Simulation summary

MS1 predicts that Al2Ta3Zr3C4 (space group No. 156) has a density of states within about 0.4 eV of the Fermi energy of 0.308 states/eV per atom.
TASK predicts that a ZrAg2Cl6(0001) slab (space group No. 148) (film thickness 17.5 Å) has a calculated smallest direct gap of 3.321 eV.
SevenNet-l3i5 (machine-learned potential) predicts that AlCsSe2 (space group No. 15) has a volume of 37 Å³/atom.
PET-OMat-S (machine-learned potential) gives Al4Ni3Co2Ti (space group No. 99) a Hill shear modulus of 68.34 GPa, a Young's modulus (Voigt–Reuss–Hill average) of 179.8 GPa, an elastic constant C11 of 204.1 GPa, an elastic constant C12 of 141.8 GPa, an elastic constant C13 of 138.9 GPa and an elastic constant C33 of 217.5 GPa.
MS-B86bl gives an In2Ti4C(001) slab (space group No. 141) (film thickness 6.4 Å) (remark: doubtful: it includes the strain energy of another functional's geometry) a surface energy σ of 1.1 J m-2.
MACE-MPA-0 (machine-learned potential) predicts that an Y2TeS(11-20) slab (space group No. 160) (film thickness 4.0 Å) has a surface energy σ of 0.8 J m-2.
PET-OMat-S (machine-learned potential) gives a neutral Zn vacancy defect (site 3 of 4) in Zn8NbZr2Hf (space group No. 8) (36-atom simulation cell, with respect to the elemental phases) a defect formation energy of 1.8 eV.
HSE12s predicts that the (101) surface of Co2CuAl3 (space group P4/mmm) (10.8 Å film) (remark: doubtful: the cells may be in different spin or electronic states, so their differences needn't come from the stated change) has a density of states within about 0.2 eV of the Fermi energy of 0.244 states/eV per atom.
SevenNet-0 (machine-learned potential) gives a WZrMn2O8(010) slab (space group No. 65) (film thickness 7.0 Å) (remark: not the ground state) a surface energy σ of 0.2 J m-2.
GGA-PBEsol predicts that Hf2MgC (space group No. 160) has a density of states within about 0.2 eV of the Fermi energy of 0.632 states/eV per atom and a Fermi velocity averaged over the Fermi surface of 3.321 10⁵ m/s.
SOGGA gives Cl substituting for S in Pb4SnSSe4 (space group R3m) (1 in 4) (remark: doubtful: it includes the strain energy of another functional's geometry) a substitution energy E_sub of -0.1 eV.
BLYP predicts that a BiTeS(001) slab (space group No. 12) (film thickness 22.5 Å) has an ionization potential of 4.2 eV.
rMS-RPBEl predicts that a Co atom occupying a Cr lattice site in AlCr4W (space group No. 216) (1 of 16 replaced) (remark: doubtful: it includes the strain energy of another functional's geometry) has a substitution energy E_sub of 0.3 eV.
LDA predicts that neutral antisite Al on the Ga sublattice (site 2 of 2) in AlGa6Sb7 (space group No. 146) (28-atom simulation cell, with respect to the elemental phases) (remark: doubtful: it includes the strain energy of another functional's geometry) has a defect formation energy of -0.1 eV.
OFR2 predicts that Ga substituting for Si (site 1 of 3) in Ti3Mo2Si3C8 (space group P3m1) (16.7% Ga) has a density of states within about 0.4 eV of the Fermi energy of 0.340 states/eV per atom.
HSE06 predicts that a (010)-oriented slab of InTi5 (approximately 12 Å thick) has a density of states within about 0.2 eV of the Fermi energy of 0.998 states/eV per atom.
HSE06 gives PbRu8B9 (space group No. 160) (far configuration) a density of states within about 0.4 eV of the Fermi energy of 0.218 states/eV per atom.
GGA-PBEsol predicts that Rh2CoS4 (space group No. 227) has a cell parameter a of 9.515 Å. In the lab, Rh2CoS4 (Fd-3m) shows a = 9.74 Å (spinel).
HSE06 gives Th2Rb3K5Se8 (space group No. 1) a calculated bandgap energy of 2.5 eV.
r2SCAN+rVV10 gives a neutral O vacancy defect (site 1 of 8) in Fe4La3CaO12 (space group No. 6) (40-atom simulation cell, with respect to the elemental phases) (remark: doubtful: it includes the strain energy of another functional's geometry) a defect formation energy of 3.7 eV.
r²SCAN predicts that neutral antisite Ag on the Ni sublattice in AgNiMg2 (space group No. 123) (32-atom supercell) has an average nearest-neighbor outward relaxation at the defect site of 0.082 Å and a maximum host-atom displacement of 0.082 Å.
r²SCAN predicts that the (010) surface of TaNbMnB4 (space group Imm2) (8.0 Å film) has a magnetic moment per atom of 0.4 μB per atom.
GGA-PBEsol predicts that SnAgNb4C2 (space group No. 187) has a density of states within about 0.4 eV of the Fermi energy of 0.533 states/eV per atom.
HSE06 predicts that a Cd atom occupying a Zn lattice site (next to 2 Au, 6 Mg and 2 Zn) in Zn4Au2Mg3 (space group No. 12) (1 of 16 replaced) (remark: doubtful: it includes the strain energy of another functional's geometry) has a substitution energy E_sub of -0.1 eV.